{"compound": "hcp Ru(0001) capped with ThSi₂-type LaSi₂(100)", "system": "layers listed bottom to top, 30:3 commensurate supercell, up to 1.5% strain, close-packed directions misaligned by 26° between successive crystals", "method": "RPBE", "remark": "the same calculation in r2SCAN missed its lab check; an idealized interface", "work of adhesion (between the lower Ru and the upper LaSi2) [J/m²]": 2.43}
{"compound": "rutile TiO₂", "space_group": "P4₂/mnm", "system": "V_Ti, charge -3, spin 1/2, about C1 symmetry, nucleus: Ti with 6 O at 1.75 to 2.14 Å, 1.98 Å from the atom with the most spin", "method": "r2SCAN on HSE06 geometries", "remark": "this charge is never the stable one", "net spin on the atom (in its Voronoi cell) [electrons]": -0.029}
{"compound": "the aqueous cleavage of the Ga-O bond of Ga(OH)2(H2O)-OGa(OH)2(H2O) (a cluster model of Ga2O3) by acid hydrolysis with H3O⁺", "system": "3 further explicit waters, etchant at 1 mol/L, hydrolysis", "method": "ωB97M-V/C-PCM//B3LYP-D4", "remark": "this method missed its lab check; the metal has fewer neighbors than in many solids, so may react far more easily than its film; the metal may hold too few waters; ωB97M-V's barriers on metals are below measured ones; forms with a further bridge, which can be much lower, were left out", "Gibbs energy barrier at 25 °C (largest rise from the reactants or any minimum reached first) [kJ/mol]": 30.0, "log10 of the Eyring rate per bond in s⁻¹ (25 °C, 1 mol/L of etchant)": 7.5}
{"compound": "gaseous SiFCl2Br", "system": "name: bromodichlorofluorosilane", "method": "binary-encounter-Bethe (BEB) theory on Hartree-Fock orbitals with an ωB97M-V threshold", "remark": "not checked against measurements", "total electron-impact ionization cross section at 12 eV [Å²]": 0.0678, "total electron-impact ionization cross section at 15 eV [Å²]": 1.10, "total electron-impact ionization cross section at 20 eV [Å²]": 3.92, "total electron-impact ionization cross section at 30 eV [Å²]": 8.05, "total electron-impact ionization cross section at 50 eV [Å²]": 11.5, "total electron-impact ionization cross section at 70 eV [Å²]": 12.3}
{"compound": "F_O in amorphous In-Ga-Zn-O (In:Ga:Zn = 2:1:3)", "system": "Fermi level at the conduction-band minimum, relative to ½F₂ and ½O₂", "method": "DFT (r2SCAN)", "remark": "a learned potential made the glass; not checked against measurements; some of its traps are shallow in r2SCAN, and may ionise in a larger cell", "standard deviation over sites of the formation energy (charge -1) [eV]": 0.38}
{"compound": "surface reaction PH₃_ads → PH₂_ads + H_ads on NiSi(010) terminated by both Ni and Si atoms (axis convention b < a < c)", "method": "r2SCAN+rVV10//rev-vdW-DF2", "remark": "the same calculation in rev-vdW-DF2 missed its lab check", "activation barrier from the adsorbed reactant [eV]": 0.41, "energy of the transition state relative to the gas-phase reactant [eV]": -0.75}
{"compound": "amorphous indium gallium zinc oxide with an atomic ratio of In:Ga:Zn = 1:3:2", "system": "hydroxyl's O at interstitial H (charge +1)", "method": "LAK on r2SCAN geometries", "remark": "such values missed their lab check; a learned potential made the glass", "size of the quadrupole coupling C_Q of ¹⁷O (mean over the 3 sites where it's bonded to 1 In and 2 Zn) [MHz]": 5.44}
{"compound": "the aqueous reaction HF + Si(NH2)2(OSiH3)(NHSiH3) → SiH3(NH2) + SiF(NH2)2(OSiH3)", "system": "undissociated molecules at 1 mol/L in pure water, no explicit solvent", "method": "r2SCAN-D4/SMD//B3LYP-D4", "remark": "checked against only a few measurements; the continuum hydrates HF too weakly", "Gibbs energy of reaction at 25 °C [kJ/mol]": -84.8}
{"compound": "dissociative electron attachment to gas-phase MgH(NH₂) forming NH₂⁻ and MgH", "method": "r2SCAN-D4//ωB97X-D3(BJ)", "remark": "not checked against measurements", "thermochemical threshold energy at 0 K [eV]": 2.84}
{"compound": "amorphous indium gallium zinc oxide with an atomic ratio of In:Ga:Zn = 2:3:1", "system": "In atom (bonded to 6 O at 2.10 to 2.49 Å), pristine structure from quench run 1", "method": "DFT (r2SCAN)", "remark": "such values missed their lab check, which had only other elements; a learned potential made the glass", "quadrupole coupling C_Q of ¹¹⁵In [MHz]": -183, "field-gradient asymmetry η": 0.50}
{"compound": "ZB GaAs", "system": "Y_Ga", "method": "hybrid DFT (HSE06)", "distance from the Y atom to its nearest neighbour, As (charge 0) [Å]": 2.67, "displacement of the Y atom from the lattice site (charge 0) [Å]": 0.26}
{"compound": "amorphous HfO2 on amorphous SiO2", "system": "O atom (bonded to 1 H at 0.98 Å and 2 Si at 1.77 to 1.78 Å; bonded to the added H; 5.8 Å into the amorphous SiO2 from the interface) at interstitial H (charge +1; 5.7 Å into the amorphous SiO2 from the interface) in a stack", "method": "hybrid DFT (HSE06)", "remark": "one small model of the interface", "intrinsic-atomic-orbital (IAO) charge of O (ground state) [e]": -0.76}
{"compound": "AlN", "space_group": "P6₃mc", "system": "ordered Ge-for-Al substitution (1 per 8 Al sites), wurtzite-type, uncharged Al₇GeN₈ cell in space group P3m1, [0001] tensile loading with all other stresses relaxed to zero", "method": "DFT (r2SCAN)", "remark": "run without spin, though a magnetic state lies lower at the highest stress", "true tensile stress (at 13.8% tensile strain) [GPa]": 31.1, "true tensile stress (at 14.4% tensile strain) [GPa]": 30.9, "true tensile stress (at 14.7% tensile strain) [GPa]": 26.7}
{"compound": "amorphous indium gallium zinc oxide with an atomic ratio of In:Ga:Zn = 1:3:6", "system": "Ga atom (with a share of the trapped electrons; neighbours O at 1.91, 1.92 and 1.96 Å; nearest metal Zn at 2.49 Å; 1.54 Å from the defect) at an O vacancy holding one H (charge -1; as H on metal; the missing O was bonded to 1 Ga and 2 Zn; nearest metals Ga at 1.5 Å, Zn at 1.7 Å, Zn at 1.8 Å, Zn at 2.7 Å and Ga at 3.3 Å)", "method": "r2SCAN ΔSCF", "remark": "not checked against measurements; a learned potential made the glass; metals trap two of the electrons, and in HSE06 such forms are almost never as stable as charge +1; without the cell's charged background, about 0.2 eV higher per unit of positive charge", "core-level Ga 2p binding-energy shift (relative to its element's mean in the defect-free film) [eV]": -0.48}
{"compound": "amorphous InGaZnO4 (cooled at 3 K/ps)", "system": "In atom (bonded to 5 O; to 6 O without the defect; 2.48 Å from the defect) at an O vacancy (charge +2; the missing O was bonded to 2 In and 1 Ga; nearest metals In at 2.5 Å, In at 2.6 Å, Ga at 2.6 Å, Ga at 3.2 Å and Zn at 3.2 Å)", "method": "HSE06 on r2SCAN geometries", "remark": "such values missed their lab check, which had only other elements; a learned potential made the glass", "quadrupole coupling C_Q of ¹¹⁵In [MHz]": -273}
{"compound": "clean CoSi₂(111) surface with Si–Co–Si trilayer termination", "system": "F atom (bonded to C; F-C 1.34 Å; one of 2 alike) of intact adsorbed hexafluorobutadiene, surface concentration Γ = 0.91 nm⁻²", "method": "PBEsol ΔSCF on r2SCAN+rVV10 geometries", "remark": "its lab check passed, but had no case like this; at best metastable, as a reacted form is lower", "core-level F 1s binding energy (from the Fermi level, calibrated to one measured line) [eV]": 686.49}